- Mn5C2 [C2/c]: r2SCAN calculated electronic band gap 0.00 eV
- MnFeB (21-30) surface [P6_3mc], no spin: PBEsol surface energy per unit area 3.57 J/m²